When Tl2Cu9Se6 (P21/m, #11) (element: Cu, temperature: 600, vacancies: 0) is calculated with PET-MAD corrected by r2SCAN, by classical dynamics, the logarithm of the copper tracer diffusion coefficient D* (or its upper limit) in the pristine crystal at 600 K is -6.04 log₁₀ of cm²/s and the Arrhenius barrier E_act for Cu diffusion in the ideal crystal, by MD with a DFT-corrected force field is 0.40 eV.
When KCuSc2S4 (R3m, #160) (element: Cu, temperature: 600, vacancies: 0) is calculated with PET-MAD corrected by r2SCAN, by classical dynamics (remark: an upper limit), the logarithm of the copper tracer diffusion coefficient D* (or its upper limit) in the pristine crystal at 600 K is -6.14 log₁₀ of cm²/s and the log σ_ion (or upper bound) for Cu in the ideal lattice from DFT-corrected MLIP MD at T = 600 K is -1.74 S/cm.